Simulation summary

Calculations on Cd2AsCl in P3m1 (at 1.5 GPa) with PBEsol yield a relative volume change of -4.954 %.